CrMn2I6 [C2/m] | BEEF-vdW | volume: 37 Å³/atom